HSE06 predicts that Zn8Se7S in F-43m has a calculated band gap with spin-orbit coupling of 2.40 eV. HSE06 (with r2SCAN's spin-orbit coupling added) gives anti-K2NiF4-type Bi2Ba4O (gap: HSE06, wavelength: 589, thickness: 500) a calculated band gap with spin-orbit coupling of 0.54 eV and a calculated excess of the least direct gap over the band gap with spin-orbit coupling of 0.00 eV.